At the HSE06 on r²SCAN geometries level, an In atom (neighbours O at 2.06, 2.07, 2.11 and 2.38 Å; H at 1.99 Å; nearest metal Zn at 3.21 Å; 1.99 Å from the defect) at interstitial H (charge -1; as H on metal; nearest metals In at 2.0 Å, In at 2.0 Å, Zn at 2.4 Å, Zn at 2.9 Å and In at 3.1 Å) in amorphous InGaZnO4 of low density (5.53 g/cm³) (remark: such values missed their lab check, which had only other elements; a learned potential made the glass; usually not the lowest form at this charge) shows a nuclear quadrupole interaction constant C_Q(¹¹⁵In) of -272 MHz and a quadrupole asymmetry parameter η of 0.72.
At the HSE06 on r²SCAN geometries level, an In atom (bonded to 5 O; 2.85 Å from the defect) at interstitial H (charge +1; as a hydroxyl; nearest metals In at 2.6 Å, In at 2.6 Å, In at 2.9 Å, In at 3.0 Å and In at 3.2 Å) in amorphous In2O3 (remark: such values missed their lab check, which had only other elements; a learned potential made the glass) shows a nuclear quadrupole interaction constant C_Q(¹¹⁵In) of -262 MHz.
According to HSE06 on r²SCAN geometries, an In atom (neighbours O at 1.98, 2.05, 2.08 and 2.10 Å; nearest metal Ga at 3.17 Å; 3.45 Å from the defect) at interstitial H (charge +1; as a hydroxyl; nearest metals In at 2.6 Å, In at 2.6 Å, Ga at 2.7 Å, In at 3.1 Å and Zn at 3.2 Å) in non-crystalline In–Ga–Zn oxide with [In]:[Ga]:[Zn] = 10:1:1 (remark: such values missed their lab check, which had only other elements; a learned potential made the glass; the sign means little, as η is near 1) has a nuclear quadrupole interaction constant C_Q(¹¹⁵In) of 237 MHz and a quadrupole asymmetry parameter η of 0.98.
At the LAK on r²SCAN geometries level, an In atom (with a share of the trapped electrons; neighbours O at 2.10, 2.27 and 2.53 Å; nearest metal Zn at 2.60 Å; 3.08 Å from the defect) at interstitial H (charge -1; as a hydroxyl; nearest metals In at 2.6 Å, In at 2.6 Å, Ga at 2.6 Å, In at 3.0 Å and In at 3.1 Å) in non-crystalline In–Ga–Zn oxide with [In]:[Ga]:[Zn] = 2:1:1 (remark: such values missed their lab check, which had only other elements; a learned potential made the glass; it may ionize in a larger cell; metals trap two of the electrons, and in HSE06 such forms are almost never as stable as charge +1; includes a lasting rearrangement of the glass) shows a nuclear quadrupole interaction constant C_Q(¹¹⁵In) of -386 MHz and a quadrupole asymmetry parameter η of 0.31.
At the LAK on r²SCAN geometries level, an In atom (bonded to 6 O; 3.16 Å from the defect) at interstitial H (charge -1; as a hydroxyl; nearest metals Ga at 2.3 Å, In at 2.7 Å, In at 2.7 Å, Zn at 3.1 Å and In at 3.2 Å) in non-crystalline In–Ga–Zn oxide with [In]:[Ga]:[Zn] = 3:1:2 (remark: such values missed their lab check, which had only other elements; a learned potential made the glass; metals trap two of the electrons, and in HSE06 such forms are almost never as stable as charge +1; includes a lasting rearrangement of the glass) shows a nuclear quadrupole interaction constant C_Q(¹¹⁵In) of -171 MHz.
At the r²SCAN with semicore states level, an In atom (bonded to 6 O at 2.17 to 2.34 Å) in amorphous InGaO_x (In/Ga = 3/1) (no defects, quench #2) (remark: such values missed their lab check, which had only other elements; a learned potential made the glass) shows a nuclear quadrupole interaction constant C_Q(¹¹⁵In) of -66 MHz.
According to LAK on r²SCAN geometries, an In atom (neighbours O at 2.06, 2.08, 2.09, 2.23 and 2.24 Å; nearest metal Zn at 3.21 Å; 2.33 Å from the defect) at an O vacancy (charge +2; the missing O was bonded to 2 In, 1 Ga and 1 Zn; nearest metals Ga at 2.3 Å, In at 2.3 Å, In at 2.5 Å, Zn at 2.7 Å and In at 3.6 Å) in non-crystalline In–Ga–Zn oxide with [In]:[Ga]:[Zn] = 4:1:1 (remark: such values missed their lab check, which had only other elements; a learned potential made the glass; includes a lasting rearrangement of the glass) has a nuclear quadrupole interaction constant C_Q(¹¹⁵In) of 288 MHz and a quadrupole asymmetry parameter η of 0.46.
According to r2SCAN, an In atom (bonded to 5 O; 2.82 Å from the defect) at an O vacancy (charge +2; the missing O was bonded to 3 In and 1 Zn; nearest metals In at 2.3 Å, In at 2.7 Å, Zn at 2.7 Å, In at 2.8 Å and In at 3.4 Å) in non-crystalline In–Ga–Zn oxide with [In]:[Ga]:[Zn] = 5:1:3 (remark: such values missed their lab check, which had only other elements; a learned potential made the glass; includes a lasting rearrangement of the glass) has a nuclear quadrupole interaction constant C_Q(¹¹⁵In) of -326 MHz and a quadrupole asymmetry parameter η of 0.58.
At the LAK on r²SCAN geometries level, an In atom (bonded to 6 O; 3.15 Å from the defect) at an O vacancy (charge +2; the missing O was bonded to 3 In; nearest metals In at 1.9 Å, In at 2.3 Å, In at 2.4 Å, In at 3.1 Å and Ga at 3.2 Å) in amorphous InGaO_x (In/Ga = 1/1) (remark: such values missed their lab check, which had only other elements; a learned potential made the glass) shows a nuclear quadrupole interaction constant C_Q(¹¹⁵In) of -200 MHz.
According to r2SCAN, an In atom (bonded to 6 O; 3.94 Å from the defect) at an O vacancy holding one H (charge +1; as H on metal; the missing O was bonded to 2 Ga and 1 Zn; nearest metals Ga at 1.8 Å, Zn at 2.1 Å, Ga at 2.3 Å, Zn at 2.9 Å and In at 3.2 Å) in amorphous In-Ga-Zn oxide (In:Ga:Zn = 2:1:2) (remark: such values missed their lab check, which had only other elements; a learned potential made the glass; the sign means little, as η is near 1) has a nuclear quadrupole interaction constant C_Q(¹¹⁵In) of -202 MHz and a quadrupole asymmetry parameter η of 0.90.
At the r2SCAN level, an In atom (bonded to 5 O; to 6 O without the defect; 2.39 Å from the defect) at an O vacancy (charge +2; the missing O was bonded to 1 In and 2 Ga; nearest metals Ga at 2.1 Å, In at 2.4 Å, Ga at 2.5 Å, Ga at 3.2 Å and Ga at 3.4 Å) in non-crystalline In–Ga–Zn oxide with [In]:[Ga]:[Zn] = 1:2:1 (remark: such values missed their lab check, which had only other elements; a learned potential made the glass) shows a nuclear quadrupole interaction constant C_Q(¹¹⁵In) of 134 MHz and a quadrupole asymmetry parameter η of 0.43.
At the LAK on r²SCAN geometries level, an In atom (bonded to 6 O; to 7 O without the defect; 2.66 Å from the defect) at an O vacancy (charge +2; the missing O was bonded to 2 In, 1 Ga and 1 Zn; nearest metals Zn at 2.1 Å, In at 2.4 Å, Ga at 2.5 Å, In at 2.7 Å and Zn at 3.3 Å) in non-crystalline In–Ga–Zn oxide with [In]:[Ga]:[Zn] = 3:1:1 (remark: such values missed their lab check, which had only other elements; a learned potential made the glass; includes a lasting rearrangement of the glass) shows a nuclear quadrupole interaction constant C_Q(¹¹⁵In) of -374 MHz.